Simulation summary

According to PET-OMat-S (machine-learned potential), Co2AgGa2 in P-3m1 has an average volume per atom of 15 Å^3/atom.
According to MACE-MPA-0 (machine-learned potential), B2 MnPd in Pm-3m (+2.4% biaxial strain in the (001) plane) (remark: not the ground state; without LO-TO splitting) has a highest phonon wavenumber at q = 0 (without LO–TO splitting) of 182 cm^-1.
According to HSE, RbClF6 in R-3m (on the lattice of RbBrF6) has a theoretical band-gap energy of 4.5 eV.
At the DFT-LDA level, Cu2MgSiSe2Te2 in C2 (remark: doubtful: it includes the strain energy of another functional's geometry) shows an enthalpy of formation of -0.4 eV atom⁻¹.